With PBEsol, we obtain for FeCoRh4Ga2 [P4/mmm, No. 123] a Drude plasma energy ħω_p in the majority-spin channel of 3.9 eV, a majority-spin density of states at the Fermi level of 0.084 per eV per atom, an EPC constant λ (majority spin) of 0.09, a spin-resolved λtr for the majority channel of 0.089, an EPC constant λ for minority-spin electrons of 0.31 and a spin-resolved λtr for the minority channel of 0.33.
Calculations on monoclinic BIT with r2SCAN yield a mean Bi on-site force constant of 175 N/m, a mean Ti on-site force constant of 363 N/m and a mean O on-site force constant of 172 N/m.
With r2SCAN+rVV10, we obtain for SnSiS3 [P21/c] a vibrational free energy F_vib at T = 50 K of 44 meV/atom, a vibrational free energy F_vib at T = 100 K of 40 meV/atom, a vibrational free energy F_vib at T = 200 K of 23 meV/atom, a vibrational free energy F_vib at T = 298 K of -3 meV/atom, a vibrational free energy F_vib at T = 600 K of -125 meV/atom and a vibrational free energy F_vib at T = 1000 K of -343 meV/atom.
Calculations on SrLaAsTe [R3m] with r2SCAN+rVV10 and r2SCAN (remark: signs depend on the cell's orientation) yield a piezoelectric coefficient d15 of -3.6 pC/N, a piezoelectric coefficient d22 of 0.6 pC/N, a piezoelectric coefficient d31 of -1.1 pC/N and a piezoelectric coefficient d33 of 1.9 pC/N.